Computed values

## ordered Hf$_{0.5}$Ti$_{0.5}$O$_2$ (#51), (2,2) superlattice
GW (G₀W₀@PBE) results
calculated E$_{gap}$: 3.68 eV
experiment: Hf0.5Ti0.5O2 (orthorhombic, Pbcn): optical gap = 3.42 eV (nanostructure, nanocrystalline sputtered film, allowed indirect transition, optical transmission)

## ordered In$_{0.5}$Ga$_{0.5}$S$_{0.5}$Se$_{0.5}$, 2D sheet, parallel-stacked bilayer, Se on top of S
HSE06+D3(BJ) results
calculated E$_{gap}$: 2.23 eV

## ordered Hf$_{0.5}$Ti$_{0.5}$SeTe$_{0.5}$S$_{0.5}$ (#156), (2,2) superlattice
PBE+D3(BJ) results
calculated E$_{gap}$: 0.00 eV

## Li1 S1 Sc1 Se1 (#187), (3,3) superlattice
HSE06 hybrid DFT results
calculated E$_{gap}$: 1.72 eV

## B1 P1, 2D sheet, bilayer, 180° twist, B on top of B
HSE06 hybrid DFT results
calculated E$_{gap}$: 0.86 eV

## S1 Se1 W1, 2D sheet, parallel-stacked bilayer, S on top of Se
HSE06@PBE results
calculated E$_{gap}$: 1.66 eV

## ordered PbS$_{0.5}$Te$_{0.5}$ (#6)
DFT (PBEsol) results
calculated E$_{gap}$: 0.49 eV

## ordered Sn$_{0.5}$Si$_{0.5}$ (#166)
DFT (PBEsol) results
calculated E$_{gap}$: 0.00 eV